{"formula": "elementary step MoO2I2* + * → MoOI2* + O* on Mo5Si3(110) with Si termination", "xc": "RPBE//rev-vdW-DF2", "remark": "this method puts whole depositions too far uphill", "ΔE of reaction with adsorbates at infinite separation [eV]": -0.91}
{"formula": "the reaction CH2CCHCC* → CHCCHCC* + H* on Sc/Si-terminated ScSi(010) (axes c < a < b)", "xc": "optB88-vdW//rev-vdW-DF2", "remark": "not checked against measurements", "ΔE of reaction with adsorbates at infinite separation [eV]": 0.11}
{"formula": "ZnF* dissociation to Zn* and F* on the Rh(111) surface", "xc": "r2SCAN+rVV10//rev-vdW-DF2", "remark": "this method puts whole depositions too far uphill; the slab's lower magnetic state isn't used", "ΔE of reaction with adsorbates at infinite separation [eV]": 0.55}
{"formula": "C–O bond scission of adsorbed CO to C* and O* on Mo(111)", "xc": "rev-vdW-DF2", "remark": "not checked against measurements", "ΔE of reaction with adsorbates at infinite separation [eV]": -0.90}
{"formula": "reaction Ti(N(CH3)2)3(NH3)(Cp)* → Ti(N(CH3)2)2(NH3)(Cp)* + N(CH3)2* on N/Ti-terminated TiN(100)", "xc": "RPBE//rev-vdW-DF2", "remark": "this method puts whole depositions too far uphill", "ΔE of reaction with adsorbates at infinite separation [eV]": -0.90}
{"formula": "Ru(0001) (clean surface)", "case": "reaction Ru(tmm)(CO)3 → Ru(tmm)(CO)2* + CO* (Ru(tmm)(CO)3 = tricarbonyl(trimethylenemethane)ruthenium) at a full inhibitor layer of bis(dimethylamino)dimethylsilane (bound by SiMe2(NMe2)2 → SiC6H17N2* + ½ H2; 1.9 per nm²), less one molecule per cell,, in-plane cell area 1.57 nm²", "xc": "r2SCAN+rVV10", "remark": "not checked against measurements", "ΔE_rxn (separated reactants → adsorbed products) [eV]": -3.50}
{"formula": "WH2* + H* -> WH* + H2* on W (110)", "xc": "rev-vdW-DF2", "remark": "this method puts whole depositions too far uphill", "ΔE of reaction with adsorbates at infinite separation [eV]": 1.28}
{"formula": "Si(111) with every top Si atom bearing a single H", "case": "etch step (*Si)GeBr3 → *SiBr + GeBr2(g) (GeBr2 leaving), 1.15 nm² slab cell", "xc": "HSE06-D3(BJ)//r2SCAN+rVV10 with a ωB97M-V cluster correction", "remark": "not checked against measurements", "reaction energy with the adsorbed products as the final state [eV]": 0.30}
{"formula": "a-Al2O3 slab with 7.2 surface OH per nm²", "case": "reaction OH* + imidazole → N2C3H3* + H2O, in-plane cell area 1.11 nm²", "xc": "ωB97M-V//r2SCAN+rVV10", "remark": "not checked against measurements; one patch of a glass that a learned potential made; other bonds change too; the slab has a lower form", "ΔE_rxn (separated reactants → adsorbed products) [eV]": -0.15, "overall reaction energy, separated reactants to separated products [eV]": 0.84, "reaction energy for desorption of the gaseous product [eV]": 0.99}
{"formula": "Ta(NH2)F* dissociation to Ta(NH2)* + F* over ε-TaN(10-11) with N termination", "xc": "r2SCAN+rVV10//rev-vdW-DF2", "remark": "this method puts whole depositions too far uphill", "ΔE of reaction with adsorbates at infinite separation [eV]": 0.41}
{"formula": "elementary step (CH3)3CN* + * → CH3C(CH2)(CH3)N* + H* on Al3Ta(110) with Al termination", "xc": "optB88-vdW//rev-vdW-DF2", "remark": "not checked against measurements", "ΔE of reaction with adsorbates at infinite separation [eV]": 0.87}
{"formula": "reaction cyclo[C(CH2CH3)CH2CH2CH2CH]* → cyclo[C(CH2CH3)CH2CH2CHCH]* + H* on Ni/Si-terminated NiSi(010) (axes b < a < c)", "xc": "rev-vdW-DF2", "remark": "not checked against measurements", "ΔE of reaction with adsorbates at infinite separation [eV]": 0.30}
{"formula": "surface reaction CH3CHCH3* → CH3CCH3* + H* on the Al-terminated γ-TiAl(110) surface", "xc": "rev-vdW-DF2", "remark": "not checked against measurements", "ΔE of reaction with adsorbates at infinite separation [eV]": 0.12}
{"formula": "decomposition of SiCl3N(CH3)2* into N(CH3)2* + SiCl3* on the Si-terminated (021) facet of TiSi2 in the C49 structure (cell axes a < c < b)", "xc": "RPBE//rev-vdW-DF2", "remark": "not checked against measurements", "ΔE of reaction with adsorbates at infinite separation [eV]": -0.37}
{"formula": "cyclo[CH(SiH2)CHCHCHCH](a) → cyclo[CH(SiH)CHCHCHCH](a) + H(a) step on a TaSi2(10-12) slab with Si termination", "xc": "r2SCAN+rVV10//rev-vdW-DF2", "remark": "not checked against measurements", "ΔE of reaction with adsorbates at infinite separation [eV]": 0.10}
{"formula": "the reaction TiCpCl3* + AlH(CH3)2* → TiCpCl2* + AlH(CH3)2Cl* on Al-terminated Al3Ti(110)", "xc": "r2SCAN+rVV10//rev-vdW-DF2", "remark": "this method puts whole depositions too far uphill; may include the slab's own magnetism", "ΔE of reaction with adsorbates at infinite separation [eV]": -0.99}
{"formula": "β-Si3N4(10-10) with 4.5 NH2 and 4.5 NH per nm²", "case": "etch step (*N)3Si(NH2) + HF(g) + HF(g) → (*N)2SiF(NH2) + *NH + HF(g) (HF breaking the Si-N back bond, with a second HF as the proton's relay), 1.32 nm² cell", "xc": "HSE06-D3(BJ)//r2SCAN+rVV10 with a CCSD(T) cluster correction", "remark": "not checked against measurements", "overall reaction energy (isolated reactants to isolated products) [eV]": -0.32, "ΔE (separated reactants → adsorbed products) [eV]": -1.20}
{"formula": "decomposition of adsorbed SiH2CH2CHCH2 to adsorbed CH2CHCH2 and adsorbed SiH2 on Co/Si-terminated CoSi(100)", "xc": "rev-vdW-DF2", "remark": "not checked against measurements", "ΔE of reaction with adsorbates at infinite separation [eV]": 0.34}
{"formula": "otherwise clean Ge(001)-2×1 with one B atom as the first atom's dimer partner", "case": "reaction Cl* + H* → HCl(g) (recombinative desorption) at neighbouring atoms of two dimers in one row (Ge-Cl and Ge-H), in-plane supercell area 2.56 nm²", "xc": "rev-vdW-DF2//r2SCAN+rVV10", "remark": "not checked against measurements", "energy change of reaction, final state = separated products [eV]": 1.42, "ΔE(ads. products), pre-desorption reaction energy [eV]": 1.22, "energy cost of desorbing the gaseous product from the surface [eV]": 0.20}
{"formula": "CH2N(a) → CH2(a) + N(a) on RhAl(110)-Al/Rh", "xc": "r2SCAN+rVV10//rev-vdW-DF2", "remark": "not checked against measurements", "ΔE of reaction with adsorbates at infinite separation [eV]": 0.96}
{"formula": "SiF2* dissociation to SiF* + F* at the (111) surface of iridium", "xc": "rev-vdW-DF2", "remark": "not checked against measurements", "ΔE of reaction with adsorbates at infinite separation [eV]": 1.19}
{"formula": "reaction Al(N(CH3)2)3I* → Al(N(CH3)2)2I* + N(CH3)2* on Al-terminated θ-CuAl2(001)", "xc": "r2SCAN+rVV10//rev-vdW-DF2", "remark": "this method puts whole depositions too far uphill", "ΔE of reaction with adsorbates at infinite separation [eV]": -0.35}
{"formula": "amorphous MoO3 with 4.1 OH/nm² (model of the native oxide on Mo)", "case": "reaction O-H* + Ru(tmm)(CO)3 → O-Ru(CO)3(tmm·H)* (Ru(tmm)(CO)3 = tricarbonyl(trimethylenemethane)ruthenium) at a full inhibitor layer of (dimethylamino)trimethylsilane (bound by SiMe3(NMe2) + H* → SiC3H9* + C2H7N; 2.7 per nm²), in-plane cell area 1.46 nm²", "xc": "optB88-vdW//r2SCAN+rVV10", "remark": "not checked against measurements; a surface atom is drawn up, over an unknown barrier; one patch of a glass that a learned potential made", "ΔE_rxn (separated reactants → adsorbed products) [eV]": -0.23}
{"formula": "methylated amorphous SiO2 with 2.8 Si-CH3/nm² and 1.4 OH/nm² (model of SiOCH)", "case": "reaction C4H10O3P* + H2O → BuPO3H2 + OH* at a full inhibitor layer of butylphosphonic acid (bound by BuPO3H2 + OH* → PC4H10O3* + H2O; 0.7 per nm²), in-plane cell area 1.45 nm²", "xc": "ωB97M-V//r2SCAN+rVV10", "remark": "r2SCAN+rVV10 missed its lab check on layers' densities and losses; one patch of a glass that a learned potential made; the slab may have a lower form", "overall reaction energy, separated reactants to separated products [eV]": 0.69}
{"formula": "SiHCH3* dissociation to CH3* and SiH* on the silicon-terminated hexagonal MoSi2(10-11) surface", "xc": "rev-vdW-DF2", "remark": "not checked against measurements", "ΔE of reaction with adsorbates at infinite separation [eV]": -0.22}
{"formula": "amorphous HfO2 with 6.7 OH per nm²", "case": "reaction Mo(CO)6 → Mo(CO)5* + CO, 1.19 nm² cell", "xc": "rev-vdW-DF2//r2SCAN+rVV10", "remark": "not checked against measurements; one patch of a glass that a learned potential made", "ΔE_rxn (separated reactants → adsorbed products) [eV]": 0.03, "overall reaction energy, separated reactants to separated products [eV]": 0.28, "reaction energy for desorption of the gaseous product [eV]": 0.26}
{"formula": "reaction cyclo[C(CH2CH3)(Si)CHCHCHCH]* → (EtCp)* + Si* on Si-terminated NiSi2(111)", "xc": "RPBE//rev-vdW-DF2", "remark": "not checked against measurements", "ΔE of reaction with adsorbates at infinite separation [eV]": -0.55}
{"formula": "clean Si(001)-(2×1) surface", "case": "reaction BH3(g) → BH2* + H* (dissociative adsorption; BH2 goes to the C atom and H to the Si atom) at the two atoms of one dimer (bare Si and bare C), in-plane supercell area 2.36 nm²", "xc": "RPBE//r2SCAN+rVV10", "remark": "not checked against measurements", "E(product) − E(separated reactants) [eV]": -2.06}
{"formula": "H:Ge(001)-2×1 with one Sb atom paired with the first atom in its dimer", "case": "reaction H* + H* → H2(g) (recombinative desorption) at neighbouring atoms of two dimers in one row (Ge-H and Ge-H), Sb left uncapped by H, simulation cell 2.56 nm² in area", "xc": "HSE06-D3(BJ)//r2SCAN+rVV10", "remark": "not checked against measurements", "energy change of reaction, final state = separated products [eV]": 1.60, "ΔE(ads. products), pre-desorption reaction energy [eV]": 1.49, "energy cost of desorbing the gaseous product from the surface [eV]": 0.10}
{"formula": "surface reaction SiCl3N(CH3)2* → SiCl2N(CH3)2* + Cl* on the Si-terminated PtSi(011) surface (axes b < a < c)", "xc": "optB88-vdW//rev-vdW-DF2", "remark": "not checked against measurements", "ΔE of reaction with adsorbates at infinite separation [eV]": -1.42}
{"formula": "reaction dmap* + O* → CH3N(CH2)CH2CH(CH3)O* + OH* on Ni(111)", "case": "dmap: 1-dimethylamino-2-propoxide", "xc": "r2SCAN+rVV10//rev-vdW-DF2", "remark": "not checked against measurements", "ΔE of reaction with adsorbates at infinite separation [eV]": 0.15}
{"formula": "amorphous SiCN:H dielectric whose H atomic fraction is 39% (represented by Si36N22C28H54)", "case": "reaction Si-C + HBr → Si-Br + H-C of one molecule with one Si-C bond, attack at Si with 1 N and 3 C nearest neighbors, breaking a typical 1.91 Å bond to C, which has 4 Si neighbors and bond angles of 99°, 102° and 108° with that bond", "xc": "r2SCAN on r2SCAN+rVV10 geometries", "remark": "the same calculation in r2SCAN+rVV10 missed its lab check on reaction energies; the glass is a bond-switching model; the molecule splits at another bond first", "product-state energy with the free molecule plus empty glass as the zero of energy (negative = more stable) [eV]": 0.69}